DFT-PBEsol predicts that Co_Ni at the Σ5(210)[001] STGB in NiAl (CsCl structure) (solute coverage 5.45 atoms/nm²) (remark: the solute's site lies off the boundary plane; the functionals differ on the solute's moment) has a magnetic moment of the Co solute of 0.11 μB. DFT-r2SCAN predicts that Co solute at the fcc Ir Σ3 (112)[1-10] STGB (substitutional solute on the Ir site, 2.76 atoms nm⁻²) (remark: the functionals differ on the solute's moment) has a magnetic moment of the Co solute of 2.02 μB. DFT (LDA) gives Co_Sc at the Σ11 (113)[1-10] STGB in L1₂ Al3Sc (solute coverage 1.81 atoms/nm²) (remark: the functionals differ on the solute's moment) a magnetic moment of the Co solute of 0.00 μB.